{"formula": "PuAc2Tl3Se6", "sg": "No. 12", "xc": "r2SCAN+rVV10 shifted to the HSE06 gap", "refractive index at long wavelengths": 2.47, "electronic permittivity": 6.10, "refractive index at 589 nm": 2.61, "birefringence at long wavelengths": 0.033, "birefringence at 589 nm": 0.055, "onset of direct absorption at 1 per μm [eV]": 2.91}
{"formula": "PuCeTl2S4", "sg": "No. 10", "xc": "r2SCAN+rVV10 shifted to the HSE06 gap", "refractive index at long wavelengths": 2.37, "electronic permittivity": 5.63, "refractive index at 589 nm": 2.47, "birefringence at long wavelengths": 0.049, "birefringence at 589 nm": 0.079, "onset of direct absorption at 1 per μm [eV]": 2.63}